Formula; Symmetry; System; Method; Remark; Result
hexagonal Cu9Mg2Y; P63/mmc; r2SCAN structure; HSE06; -; "ballistic conductance per area (across the (0001) plane) 0.680 ×10¹⁵ S/m²; ballistic conductance per area (across the (10-10) plane) 0.444 ×10¹⁵ S/m²; ballistic conductance per area (across the (11-20) plane) 0.458 ×10¹⁵ S/m²; ballistic conductance per area (across the (10-11) plane) 0.475 ×10¹⁵ S/m²"
α-cristobalite SiO2(101) with a single-silanol density of 4.9 nm⁻²; -; band of the N-H stretch of hydrogen-bonded NH2 bonded to Mo (one mode per cell) at the reacting site after the step O-MoOCl3* + NH3 → O-MoOCl2(NH2)* + HCl (earlier: MoOCl4 binds at O-H and loses Cl as HCl), 1.6 nm² cell; rev-vdW-DF2; "such values missed their lab check in r2SCAN+rVV10; the product may have lower forms"; harmonic wavenumber 3176 cm-1
amorphous InGaZnO_x (In/Ga/Zn molar ratio 1/4/1); -; Ga atom (bonded to 4 O at 1.82 to 1.86 Å) (the 3rd highest in coupling of 3 such), defect-free, quenched sample 5; r2SCAN; "such values missed their lab check; a learned potential made the glass"; "quadrupole coupling C_Q of ⁷¹Ga 11.1 MHz; field-gradient asymmetry η 0.69"
1L-PtSe2 on polar 1L-CuBiP2S6; -; √3×√3 on 1×1 cells, rotated by 30°, the polar layer strained to fit, the polar layer's dipole away from PtSe2, which lies on its side without the Cu; rev-vdW-DF2; "not checked against measurements; sensitive to the choice of valence shells"; "interlayer binding energy 17.05 meV/Å²; interlayer spacing between the facing atomic planes 3.050 Å"
bare rutile SnO2(110); -; ligand transfer O* + COCl2 → O-COCl* + Cl*, which hands Cl to a top Sn atom (originally bonded to 5 O), 1.29 nm² cell; transition-state theory on rev-vdW-DF2//r2SCAN+rVV10; "not checked against measurements; sensitive to the slab's thickness"; "log10 of the rate constant of crossing the barrier in s⁻¹ (from the start of the path, 150 °C) 9.9; log10 of the rate constant of crossing the barrier in s⁻¹ (from the start of the path, 250 °C) 10.3; log10 of the rate constant of crossing the barrier in s⁻¹ (from the start of the path, 350 °C) 10.6"
amorphous Ga-Zn oxide (Ga:Zn = 1:1); -; "Ga atom (neighbours O at 1.83, 1.84 and 1.85 Å; H at 1.66 Å; nearest metal Ga at 3.05 Å; 1.66 Å from the defect) at an O vacancy holding one H (charge 0; as H on metal; the missing O was bonded to 3 Ga; nearest metals Ga at 1.6 Å, Ga at 2.0 Å, Ga at 2.1 Å, Zn at 3.2 Å and Zn at 3.3 Å)"; HSE06 on r2SCAN geometries; "a learned potential made the glass; it may ionize in a larger cell; this form is never the stable one in HSE06"; "net s spin on the atom (in its PAW sphere) 0.032 electrons; net p spin on the atom (in its PAW sphere) 0.051 electrons; net d spin on the atom (in its PAW sphere) 0.012 electrons"
orthorhombic molybdic anhydride; -; gold atom occupying a molybdenum lattice site (Au_Mo); HSE06; "spin-orbit coupling matters here, and is left out; less sure for a partly filled d or f shell; the carriers may be the host's own; a charge may not be stable; the host's gap is unsure"; "transition level above valence band (-3/-4) 3.01 eV; transition level below conduction band (-3/-4) 0.50 eV"
Si diffusion along the Σ13 (431)[-111] symmetric tilt grain boundary in bcc Mo; -; -; r2SCAN; this method missed its lab check; "energy of the substitutional Si above the most stable state of Si there 0.00 eV; energy of the pair of substitutional Si and a vacancy on Mo sites above the most stable state of Si there 1.52 eV; energy of the Si interstitial or interstitialcy above the most stable state of Si there 0.99 eV"
initially clean diamond(100)-(2×1) with symmetric dimers after adsorption of 19.8 Cl atoms per nm²; -; 1.01 nm² cell; r2SCAN+rVV10; "a rebuilt layer, which a real surface needn't reach; r2SCAN+rVV10's magnetism here may be an artefact"; "mean Bader charge before the modification (surface C bonded to 1 Cl of the added atoms) 0.01 e; mean Bader charge after the modification (surface C bonded to 1 Cl of the added atoms) 0.12 e; mean length of the intact back bonds to C before the modification (surface C bonded to 1 Cl of the added atoms) 1.511 Å; mean length of the intact back bonds to C after the modification (surface C bonded to 1 Cl of the added atoms) 1.528 Å"
cubic elemental rhodium (Rh); Fm-3m; Ti randomly substituted for Rh, 12.0 per 100 lattice sites; r2SCAN on PBEsol geometries; -; density of states at the Fermi level 1.0 states/(eV atom)
beta-Si3N4; P63/m; C on Si's site next to Hf on Si's site, net spin 1 μB at charge -1 and 0 μB at charge -2; DD-r2SCAN; "it has rearranged away from the named sites; such values missed their lab check"; "vertical emission energy if radiative (electron capture at charge -1) 0.56 eV; vertical photoionization energy (electron release from charge -2) 5.63 eV; vertical emission energy if radiative (hole capture at charge -2) 1.32 eV; vertical photoionization energy (hole release from charge -1) 6.39 eV"
aminated monoclinic HfO2(001), with 3.8 bridging NH2 and 3.8 bridging OH per nm², after adding 3.8 HF per nm²; -; one impact of a neutral 50 eV Ar atom, incident along the normal, on a line that passes 0.12 Å from F 0.3 Å above the top and 1.94 Å from Hf 0.8 Å below the top, slab at 0 K, depths below the host's highest atom, negative above it; r2SCAN molecular dynamics; "the total energy wasn't well conserved; one trajectory, not a mean"; "kinetic energy of the slab (at 30 fs) 24.96 eV; kinetic energy of the slab (at 61.1 fs) 21.64 eV; kinetic energy of the slab (at 97.1 fs) 14.96 eV; kinetic energy of the slab (at 110.6 fs) 17.61 eV; kinetic energy of the slab (at 124.1 fs) 17.03 eV; kinetic energy of the slab (at 151.1 fs) 19.32 eV"